compound & system & functional & remark & result \\
\hline
amorphous gallium-zinc oxide (1:2 Ga:Zn) & H atom (neighbours Zn at 1.71 Å (which has 3 O), Zn at 1.72 Å (2 O); nearest O at 2.68 and 2.86 Å) at an O vacancy holding two H (charge 0; as two H on metals; the missing O was bonded to 1 Ga and 3 Zn; nearest metals Zn at 1.6 Å, Ga at 1.9 Å, Zn at 1.9 Å, Zn at 3.0 Å and Zn at 3.2 Å) & LAK on r2SCAN geometries & such values missed their lab check, which had only other elements; a learned potential made the glass & ²H quadrupole coupling constant C_Q 0.043 MHz; EFG tensor asymmetry 0.76 \\
isolated Ag⁰–Re⁰ atom pair & lowest electronic state found, relative to the separate atoms & scalar-relativistic Hartree-Fock & not checked against measurements & two-body interaction energy at 0.9 Å separation 420.6 eV; two-body interaction energy at 1 Å separation 258.5 eV \\
one Cu atom on free-standing monolayer 1T-PtSe2 with one Pt vacancy & - & rev-vdW-DF2 on r2SCAN+rVV10 geometries & not checked against measurements; may not be converged; a trap on the path costs more to leave; from below, a trap on the path costs more to leave; leaving the opening costs more; this method shows no barrier at that structure & ΔE‡ for downward passage through the sheet, relative to the landing site on the upper face -0.10 eV \\
gas-phase dissociative ionization e⁻ + GaMe2(AsH3) → GaMe2 + AsH3⁺ + 2 e⁻ & - & PBE0-D3(BJ)//ωB97X-D3(BJ) & not checked against measurements & thermochemical threshold at 0 K 9.96 eV \\
HF adsorbed on Si-terminated Mo5Si3(110) & - & optB88-vdW//rev-vdW-DF2 & the same calculation in rev-vdW-DF2 missed its lab check on binding energies & harmonic Gibbs free energy of adsorption at 10 Pa and 200 °C 0.69 eV; harmonic Gibbs free energy of adsorption at 10 Pa and 300 °C 0.87 eV; harmonic Gibbs free energy of adsorption at 10 Pa and 400 °C 1.05 eV \\
aqueous conversion of [MoO2(C2HO4)2(H2O)2] (octahedral, singlet, ligand bound by 2 carboxyl O, protonated at carboxyl O ×2) to [MoO2(C2HO4)2] (octahedral, singlet, ligand bound by 4 carboxyl O, protonated at carboxyl O ×2) & balanced by liquid water; ligand, in any protonation state: oxalate & ωB97M-V/SMD//B3LYP-D4 with 12 explicit outer waters and a learned potential's vibrations & not checked against measurements; unsure by about 10 kJ/mol; a species often fell apart among outer waters & standard Gibbs free energy change at 25 °C 6.0 kJ mol⁻¹ \\
Sn adatom on a free-standing 1H-WS2 monolayer containing a single top-layer S vacancy & where it lands from above, in a periodic sheet of 80 atoms & HSE06+rVV10 on r2SCAN+rVV10 geometries & - & HOMO level, with the atom-side vacuum level as zero -5.69 eV; E_LUMO − E_vac (atom side) -4.67 eV \\
N on S's site beside a vacancy of S across the layer in free-standing monolayer 2H-MoS2 & - & r2SCAN+rVV10 & such values missed their lab check & (0/+) charge transition level above the VBM 0.53 eV; (0/+) charge transition level below the CBM 1.24 eV; Fermi-level position of the +1/0 charge-state transition, with the vacuum level as zero -5.63 eV; (-/0) charge transition level above the VBM 1.45 eV; (-/0) charge transition level below the CBM 0.32 eV; Fermi-level position of the 0/-1 charge-state transition, with the vacuum level as zero -4.71 eV \\
near-interface O dangling bond bonded to two Al for a-Al2O3 on 1L-MoS2 & 1.8 Å into the amorphous Al2O3 from interface 1 & TASK & one site in one model; one charge is only metastable; the glass itself may hold the carrier; the same calculation in HSE06 missed its lab check & ε(0/-1) − E_VBM (monolayer MoS2) -0.18 eV \\
gas-phase dissociative electron attachment e⁻ + SiH2Me → SiH2 + CH3⁻ & - & ωB97M-V//ωB97X-D3(BJ) & not checked against measurements & thermochemical threshold at 0 K 2.61 eV \\
non-crystalline In–Ga–Zn oxide with [In]:[Ga]:[Zn] = 1:4:1 & In atom (bonded to 6 O; 3.97 Å from the defect) at an O vacancy holding two H (charge +2; as one H on metal and a hydroxyl; the missing O was bonded to 3 Ga; nearest metals Ga at 1.8 Å, Ga at 2.4 Å, Ga at 2.8 Å, Ga at 2.9 Å and Ga at 3.1 Å) & LAK on r2SCAN geometries & such values missed their lab check, which had only other elements; a learned potential made the glass & C_Q(¹¹⁵In) 178 MHz \\
low-density non-crystalline InGaZnO4 (mass density 5.24 g/cm³) & Ga atom (bonded to 4 O; 3.82 Å from the defect) at interstitial H (charge -1; as H on metal; nearest metals Ga at 1.6 Å, Zn at 1.8 Å, Ga at 3.0 Å, Zn at 3.2 Å and Ga at 3.3 Å) & HSE06 on r2SCAN geometries & such values missed their lab check; a learned potential made the glass; usually not the lowest form at this charge & ⁷¹Ga NMR quadrupolar coupling parameter C_Q 10.3 MHz \\